First-principles data

The (010) surface of brookite (TiO₂) (13.9 Å thick layer) was studied in optB88-vdW (remark: doubtful: it includes the strain energy of another functional's geometry), where its surface energy equals 1.30 J/m². Experiment gives TiO2 (brookite, Pbca) a mean surface energy of 1 J/m² (calorimetry).

Within PET-MAD-S 1.6 (machine-learned potential), the (100) surface of monoclinic GeSi₂N₄ (space group P2₁/m, #11) (13.5 Å thick layer) is found to have a surface energy of 2.41 J/m².

The (100) surface of AgAl (space group P2/m) (3.7 Å film) was studied in PBE+D3 (remark: doubtful: it includes the strain energy of another functional's geometry), where its surface energy equals 1.32 J/m².

Within LDA, the (100) surface of tetragonal NbS₂ (space group P4₂/mnm, #136) (6.0 Å thick layer) (remark: doubtful: it includes the strain energy of another functional's geometry) is found to have a surface energy of 0.06 J/m².

Within r2SCAN, the (010) surface of monoclinic Ti₂CN (space group C2/m, #12) (4.5 Å thick layer) (remark: doubtful: it includes the strain energy of another functional's geometry) is found to have a surface energy of 3.61 J/m².

Within PET-OMat-S (machine-learned potential), the (110) surface of orthorhombic FeCoNi₂ (space group Pmmm, #47) (8.0 Å thick layer) is found to have a surface energy of 2.09 J/m².

Within PBE, the (11-20) surface of Pb4C3Ge (space group P3m1) (3.9 Å film) is found to have a surface energy of 0.51 J/m².

Within rigid-ion Morse (force field), the (100) surface of ZrTiO4 (space group Pmn21) (3.9 Å film) is found to have a surface energy of 0.83 J/m².

The (110) surface of monoclinic Mn₂V₂O₇ (space group C2/m, #12) (5.0 Å thick layer) was studied in PBEsol, where its surface energy equals 0.60 J/m².

Within PW91, the (101) surface of SrFe2As2 (space group I4/mmm) (7.4 Å film) (remark: doubtful: it includes the strain energy of another functional's geometry) is found to have a surface energy of 1.26 J/m².

Within MACE-MPA-0 (machine-learned potential), the (010) surface of monoclinic ordered Ga₀.₂₅Al₀.₇₅N (space group Cm, #8) (6.3 Å thick layer) is found to have a surface energy of 1.94 J/m².

The (100) surface of orthorhombic RhCuF₈ (space group Imm2, #44) (9.3 Å thick layer) was studied in LDA (remark: doubtful), where its surface energy equals 1.04 J/m².

Within r2SCAN, the (010) surface of orthorhombic NbW₂Mo₃ (space group Cmm2, #35) (6.8 Å thick layer) (remark: doubtful: it includes the strain energy of another functional's geometry) is found to have a surface energy of 3.17 J/m².

Within PBEsol, the (110) surface of rock salt CsI (8.3 Å thick layer) is found to have a surface energy of 0.16 J/m².

The (010) surface of BiSbSeTe2 (space group Cm) (4.2 Å film) was studied in LAK (remark: doubtful: it includes the strain energy of another functional's geometry), where its surface energy equals 0.11 J/m².

Within r2SCAN, the (112̄0) surface of rhombohedral SiC₃ (space group R3m, #160) (4.2 Å thick layer) (remark: doubtful: it includes the strain energy of another functional's geometry) is found to have a surface energy of 1.94 J/m².

The (110) surface of tetragonal NiAg₂Al₃ (space group P4/mmm, #123) (8.4 Å thick layer) was studied in r2SCAN (remark: doubtful: it includes the strain energy of another functional's geometry), where its surface energy equals 1.17 J/m².

Within PBEsol, the (101̄0) surface of rhombohedral MgSiN₂ (space group R3̄m, #166) (5.7 Å thick layer) is found to have a surface energy of 3.72 J/m².

Within PBEsol, the (001) surface of monoclinic Cu₅Al (space group P2/m, #10) (19.0 Å thick layer) (remark: doubtful: it includes the strain energy of another functional's geometry) is found to have a surface energy of 1.98 J/m².

Within MEAM (force field), the (001) surface of orthorhombic Ti₂Pd₃ (space group Cmcm, #63) (6.9 Å thick layer) is found to have a surface energy of 2.17 J/m².

The (0001) surface of Au2Ag (space group P-3m1) (7.0 Å film) was studied in r2SCAN+rVV10 (remark: doubtful: it includes the strain energy of another functional's geometry), where its surface energy equals 1.03 J/m².

Within PET-OMat-S (machine-learned potential), the (112̄0) surface of rhombohedral TiTaC₂ (space group R3̄m, #166) (4.7 Å thick layer) is found to have a surface energy of 3.44 J/m².

The (010) surface of monoclinic Sn₂PbSi (space group P2₁/m, #11) (8.9 Å thick layer) was studied in LDA (remark: doubtful: it includes the strain energy of another functional's geometry), where its surface energy equals 0.78 J/m².

Within LDA, the (110) surface of tetragonal HfTaB₂ (space group P4/mmm, #123) (7.0 Å thick layer) (remark: doubtful: it includes the strain energy of another functional's geometry) is found to have a surface energy of 2.74 J/m².